When cubic TaVW2 (F-43m) is calculated with r²SCAN, the bare plasma frequency ω_pl is 7.44 eV, the rms electron group velocity at E_F is 6.18 ×10⁵ m/s and the interconnect figure of merit ρλ is 6.18 ×10⁻¹⁶ Ω m². When monoclinic Pd6AuSn (C2/m) is calculated with r²SCAN, the bare plasma frequency ω_pl is 5.11 eV, the rms electron group velocity at E_F is 5.26 ×10⁵ m/s, the interconnect figure of merit ρλ is 11.1 ×10⁻¹⁶ Ω m², the ω_p,min is 5.00 eV, the largest intraband plasma frequency is 5.23 eV and the resistivity × MFP along the best axis is 10.6 ×10⁻¹⁶ Ω m².